Calculated properties

CuAg3Zn2Zr2Se8 (#5) by MN15 → median energy of the optical transitions 6.585 eV